{"compound": "beta-Si3N4", "space_group": "P63/m", "system": "Si on N's site, charge 0, spin 1/2, on the N site with 3 Si at a mean 1.73 Å, about C3h symmetry, nucleus: N with 3 Si at 1.76 Å, 2.83 Å from the atom with the most spin, mean of 2 alike", "method": "r2SCAN on HSE06 geometries", "remark": "this charge is never the stable one", "e²Qq/h (¹⁴N) [MHz]": -2.20, "local spin population from Voronoi analysis [electrons]": 0.099}
{"compound": "hydroxylated α-Al2O3(0001), with 15.3 bridging OH per nm²", "system": "surface O atom (bonded to 2 Al, and to Al of the adsorbate; accepting an H bond from O; level with the adsorbate-free surface's top heavy atom; one of 2 alike) beside the adsorbed product of the step O-H* + O-AlMe2* → (O)2AlMe* + CH4 (earlier: AlMe3 monomer binds at O-H and loses Me as CH4), coverage 0.73 per nm²", "method": "r2SCAN ΔSCF on r2SCAN+rVV10 geometries", "remark": "its lab check passed, but had no case like this; the product may have lower forms", "O 1s binding energy (referenced to the vacuum level of the adsorbate-free surface, calibrated to one measured line) [eV]": 533.92, "ΔEB(O 1s) relative to the substrate line [eV]": -0.32, "O 1s initial-state shift vs. the substrate line [eV]": -0.65, "O 1s core-level shift from the substrate line (final-state part only) [eV]": 0.33}
{"compound": "P42/nmc tetragonal Hf0.5Zr0.5O2, Be on 3.12% of cation sites, compensating O vacancies on 1.56% of O sites", "system": "epitaxially strained to the (001) plane of the polar phase at +2% biaxial strain, in its own lowest-energy orientation, single Zr16Hf15BeO63 SQS", "method": "r2SCAN+rVV10", "remark": "the tetragonal cell is distorted, and is tetragonal only on average", "effective number of nearest neighbors of O": 3.0, "mean bond length of oxygen atoms [angstrom]": 2.107}
{"compound": "amorphous HfO2 with 6.7 OH/nm²", "system": "reaction HfI4 → HfI3* + I*, 1.19 nm² periodic slab, gas held at 10 Pa", "method": "transition-state theory on optB88-vdW//r2SCAN+rVV10", "remark": "r2SCAN+rVV10 missed its lab check on sticking probabilities; one patch of a glass that a learned potential made", "log10[k(250 °C)/s⁻¹] for the adsorbed precursor state reacting": 5.7}
{"compound": "disordered RuO2 layer on Ru(0001), with 3.8 OH per nm² (a model of ruthenium's native oxide)", "system": "acetic acid adsorbed, 1.57 nm² cell", "method": "r2SCAN+rVV10", "remark": "one patch of a glass that a learned potential made", "minimum O(molecule)–Ru(surface) distance [angstrom]": 2.14, "minimum H(molecule)–O(surface) distance [angstrom]": 1.61, "largest O-H bond stretch on adsorption [%]": 4, "Bader charge of the adsorbate [e]": 0.11}
{"compound": "gas-phase dissociation SnF4(NCMe) → SnF3(NCMe) + F", "system": "NCMe: acetonitrile", "method": "PBE0-D3(BJ)//ωB97X-D3(BJ)", "remark": "not checked against measurements", "bond dissociation energy at 0 K [eV]": 4.61}
{"compound": "one Si atom replacing C in the vicinity of the SiO2/4H-SiC(11-20) interface", "system": "distance to interface 2: 3.7 Å, within 4H-SiC, site coordination: 4 Si", "method": "hybrid DFT (HSE06)", "remark": "one site in one model; its depth differs with its charge", "net magnetic moment (spin only) in charge state +3 [Bohr magnetons]": 1, "Si–C bond length, the shortest bond of the Si atom, in charge state +3 [angstrom]": 1.879, "IAO partial charge on Si (charge state +3) [e]": 0.74, "largest Hirshfeld-projected spin on any one atom, an Si atom, charge state +3 [Bohr magnetons]": 0.16}
{"compound": "cluster of 2 Co atoms on the clean Ti termination of TiN(111)", "system": "lowest-energy structure found, unreacted with the surface", "method": "RPBE", "remark": "the same calculation in r2SCAN+rVV10 missed its lab check; the slab's magnetism may be an artefact; its magnetic state differs between methods", "energy gain per atom on clustering of isolated adatoms (positive if clustering is favourable) [eV]": 0.04, "ΔE for detaching one adatom to infinite separation on the surface [eV]": 0.08, "E/atom above the bulk metal [eV]": 0.35, "mean adsorption energy per atom relative to free atoms (positive = exothermic) [eV]": 4.00}
{"compound": "clean Ru(0001) surface", "system": "tetrakis(tert-butoxo)hafnium adsorbed on a full inhibitor layer of butanal (bound by butanal → C4H7O* + ½ H2; 3.8 per nm²), less one molecule per cell,, simulation cell cross-section 1.57 nm²", "method": "transition-state theory on optB88-vdW//r2SCAN+rVV10", "remark": "not checked against measurements; the inhibitors move aside, over an unknown barrier; with estimated vibrations", "Arrhenius activation energy Ea,des for desorption of the intact molecule, T = 250 °C [eV]": 1.45, "log10 k_des (k_des in s⁻¹) for desorption of the intact molecule at 150 °C": 3.5, "log10 k_des (k_des in s⁻¹) for desorption of the intact molecule at 250 °C": 6.8, "log10 k_des (k_des in s⁻¹) for desorption of the intact molecule at 350 °C": 9.1}
{"compound": "MeCp adsorbed on Si-terminated ZrSi2(021) (axes c < a < b)", "method": "r2SCAN+rVV10//rev-vdW-DF2", "remark": "the same calculation in rev-vdW-DF2 missed its lab check", "E_f (vs. CH4(g), H2(g)) [eV]": 6.14}
{"compound": "B-doped wurtzite GaN with B on 4.17% of cation sites", "system": "(0001) epitaxial film, +2% biaxial strain, alloy modeled by one Ga46B2N48 SQS", "method": "DFT (r2SCAN)", "remark": "not checked against measurements", "κ⊥ (static, perpendicular to c, fixed strain)": 10.49, "ε∥(0) for E ∥ c at fixed strain": 10.92}
{"compound": "aqueous cleavage of the Si-O bond of SiF3-OH by OH⁻", "system": "with 3 extra explicit water molecules and 1 M etchant, via an associative route", "method": "LC-ωPBE-D3(BJ)/SMD//B3LYP-D4", "remark": "this method missed its lab check", "largest free energy barrier at 25 °C measured from the reactants or any preceding minimum [kJ/mol]": 61.1, "log10 of the per-bond transition state theory rate in s⁻¹ at 25 °C in 1 M etchant": 2.1}
{"compound": "bulk Y2O3", "space_group": "Ia-3", "system": "etch reaction 1/2 Y2O3(s) + 3 HCOOH(g) → Y(HCOO)3(g) + 1.5 H2O(g)", "method": "r2SCAN+rVV10", "energy change of the overall reaction per etched atom [eV]": 0.51}
{"compound": "orthorhombic Zr2Ga3", "space_group": "Fdd2, no. 43", "system": "r2SCAN cell and atomic positions, with b > a > c", "method": "DFT (PBEsol)", "ballistic conductance per unit area across the (001) plane [×10¹⁵ S/m²]": 0.486, "ballistic conductance per unit area across the (100) plane [×10¹⁵ S/m²]": 0.337, "ballistic conductance per unit area across the (010) plane [×10¹⁵ S/m²]": 0.308, "ballistic conductance per unit area across the (110) plane [×10¹⁵ S/m²]": 0.335, "ballistic conductance per unit area across the (101) plane [×10¹⁵ S/m²]": 0.450, "ballistic conductance per unit area across the (011) plane [×10¹⁵ S/m²]": 0.465}
{"compound": "zinc oxide", "system": "sulfur on the oxygen site next to lithium at an interstitial site (S_O–Li_i), charge state +1", "method": "DFT (r2SCAN)", "Zn Bader charge averaged over 2 atoms located 2.0 Å from the center of the defect [e]": 1.17, "O Bader charge averaged over 2 atoms located 2.3 Å from the center of the defect [e]": -1.31, "Bader partial charge q on one zinc atom lying 2.6 Å from the defect center [e]": 1.26, "O Bader charge averaged over 2 atoms located 2.7 Å from the center of the defect [e]": -1.28, "Zn Bader charge averaged over 2 atoms located 3.0 Å from the center of the defect [e]": 1.23, "Bader partial charge q on one oxygen atom lying 3.1 Å from the defect center [e]": -1.32}
{"compound": "loss of one H atom from adsorbed CH2OH to the Al/Co-terminated CoAl(110) surface, leaving CHOH* and H*", "method": "r2SCAN+rVV10//rev-vdW-DF2", "remark": "the same calculation in rev-vdW-DF2 missed its lab check; the slab's lower magnetic state isn't used", "barrier height from the adsorbed reactant to the transition state [eV]": 0.20}